DFT results

Q: What does r²SCAN ΔSCF give for a Zn atom (with a share of the trapped electrons; neighbours O at 1.97, 1.99 and 2.17 Å; nearest metal Ga at 2.66 Å; 1.49 Å from the defect) at an O vacancy (charge 0; the missing O was bonded to 1 Ga and 2 Zn; nearest metals Zn at 1.5 Å, Ga at 1.7 Å, Zn at 1.9 Å, Zn at 3.2 Å and Zn at 3.5 Å) in amorphous InGaZnO4 quenched at 3 K/ps (remark: not checked against measurements; a learned potential made the glass)?
A: The Zn 2p core-level binding energy shift relative to the Zn average in the defect-free film is 0.13 eV.